Calculated properties

Task: estimate the LAK on r2SCAN geometries result for an In atom (bonded to 6 O; 2.68 Å from the defect) at interstitial H (charge +1; as a hydroxyl; nearest metals Ga at 2.4 Å, Ga at 2.6 Å, In at 2.7 Å, In at 2.8 Å and Ga at 2.9 Å) in a-InGaZnO4 (cooling rate 270 K/ps) (remark: such values missed their lab check, which had only other elements; a learned potential made the glass).
Answer: ¹¹⁵In NQCC (C_Q) 231 MHz